[r2SCAN+rVV10] RuO₃ [No. 63]: enthalpy of formation = -0.73 eV atom⁻¹
[r2SCAN+rVV10] Cu₂NiWS₅ [No. 72]: atomic volume = 20.9 Å³/atom